Calculated properties

transition-state theory on HSE06-D3(BJ)//r2SCAN+rVV10 (no better than guessing on published processes) gives the initial uptake of Si2H6 with no inhibitor on dimerized Ge(100) (2×1) with one Ge-H bond on every dimer atom vs. a-SiO2 with [OH] = 4.1 nm⁻² (precursor at 10 Pa) (remark: r2SCAN+rVV10 missed its lab check on sticking probabilities; first steps on ideal surfaces, not a film's selectivity; one patch of a glass that a learned potential made; the slab has a lower form; this approach missed its lab check on selectivity) a base-10 logarithm of the ratio of uptake rates on H-passivated Ge versus SiO2 at 400 °C of -1.1, a base-10 logarithm of the ratio of uptake rates on H-passivated Ge versus SiO2 at 500 °C of -0.7 and a base-10 logarithm of the ratio of uptake rates on H-passivated Ge versus SiO2 at 600 °C of -0.3.